Computed values

the surface reaction AlH(CH3)2(ads) + RhCl(PF3)2(ads) → AlH(CH3)2Cl(ads) + Rh(PF3)2(ads) on Al/Rh-terminated RhAl(110) was studied in harmonic transition-state theory on RPBE//rev-vdW-DF2 (remark: a bond is so stretched that an adsorbate may be little more than its pieces; the barrier may be far too high, as the path may not begin at the reactant's lowest pose; only an estimate, as no saddle converged), where its log10 of the forward rate constant in s⁻¹ (200 °C, per site at unit coverages) equals -6.2, its log10 of the forward rate constant in s⁻¹ (300 °C, per site at unit coverages) equals -3.1, its log10 of the forward rate constant in s⁻¹ (400 °C, per site at unit coverages) equals -1.0 and its log10 of the backward rate constant in s⁻¹ (300 °C, per site at unit coverages) equals -9.1. Within rev-vdW-DF2, Co/Si-terminated CoSi2(110) with adsorbed C2 (remark: this method missed its lab check) is found to have a formation energy (against CH4(g) and H2(g)) of 3.81 eV. Within PBEsol ΔSCF on r2SCAN+rVV10 geometries, an I atom (bonded to Hf) of intact adsorbed HfI4 on hydroxylated monoclinic HfO2(-111), with 2.3 terminal OH and 2.3 bridging OH per nm² (coverage 0.76 per nm²) (remark: its lab check passed, but had no case like this; at best metastable, as a reacted form is lower; a bond of the surface opens) is found to have a core-level I 3d5/2 binding energy (from the vacuum level of the adsorbate-free surface, calibrated to one measured line) of 624.80 eV. Within scalar-relativistic LDA, a neutral Cu atom interacting with a neutral Ba atom in vacuum (lowest-energy electronic solution found, head-on encounter, energy as ECM) (remark: not checked against measurements) is found to have a distance of closest approach (at 1 eV) of 1.912 Å, a distance of closest approach (at 3 eV) of 1.794 Å, a distance of closest approach (at 10 eV) of 1.587 Å, a distance of closest approach (at 30 eV) of 1.358 Å, a distance of closest approach (at 100 eV) of 1.093 Å and a distance of closest approach (at 300 eV) of 0.871 Å. Within r2SCAN-D4//ωB97X-D3(BJ), dissociative ionization of gaseous MgH2 into MgH + H⁺ + 2 e⁻ by electron impact (remark: not checked against measurements) is found to have a thermochemical threshold energy at 0 K of 16.45 eV. An O atom (bonded to 2 In and 1 Ga; 3.71 Å from the defect) at interstitial H (charge -1; as a hydroxyl; nearest metals Zn at 2.5 Å, Zn at 2.6 Å, In at 2.7 Å, In at 2.9 Å and Zn at 2.9 Å) in amorphous 2:1:3 indium-gallium-zinc oxide was studied in DFT (r2SCAN) (remark: such values missed their lab check; a learned potential made the glass; it may ionize in a larger cell; metals trap two of the electrons, and in HSE06 such forms are almost never as stable as charge +1), where its quadrupole coupling C_Q of ¹⁷O equals 4.22 MHz and its field-gradient asymmetry η equals 0.32. H_O in low-density a-InGaZnO4 (5.24 g/cm³) (charge -1, H coordinated by 2 Zn (1.62 Å, 1.77 Å), nearest-neighbour O of H at 2.56 Å) was studied in DFT (r2SCAN) (remark: a learned potential made the glass; this method's wavenumbers just missed their lab check), where its highest harmonic wavenumber of H equals 1564 cm-1 and its Bader charge of H equals -0.44 e. The reaction N-H* + CoCp(CO)2 → N-Co(CO)2* + CpH (CoCp(CO)2 = dicarbonyl(cyclopentadienyl)cobalt) on amorphous Si3N4 film surface with NH2 and NH site densities of 4.3 and 4.3 nm⁻², respectively (lateral cell area 1.16 nm², under 10 Pa of gas) was studied in transition-state theory on rev-vdW-DF2//r2SCAN+rVV10 (remark: this method missed its lab check on sticking probabilities; its edge-sharing tetrahedra may be unusually reactive; one patch of a glass that a learned potential made; the slab has a lower form; with estimated vibrations), where its log10 of the net rate per site in s⁻¹, ignoring competing reactions (150 °C) equals -15.1, its log10 of the net rate per site in s⁻¹, ignoring competing reactions (250 °C) equals -12.7, its log10 of the net rate per site in s⁻¹, ignoring competing reactions (350 °C) equals -11.0 and its log10 of the net rate per site in s⁻¹, ignoring competing reactions (450 °C) equals -9.8.